First-principles data

amorphous SiO2 with 4.1 OH per nm², reaction [C7H5O2]* + Ru(tmm)(CO)3 → [C7H5O2]Ru(tmm)(CO)2* + CO (Ru(tmm)(CO)3 = tricarbonyl(trimethylenemethane)ruthenium) at a full inhibitor layer of benzoic acid (bound by PhCOOH + OH* → C7H5O2* + H2O; 3.4 per nm²), 1.45 nm² cell / r2SCAN+rVV10 (remark: one patch of a glass that a learned potential made; the slab has a lower form) / reacting Ru-O distance at the transition state: 2.69 Å / reacting Ru-C distance at the transition state: 2.90 Å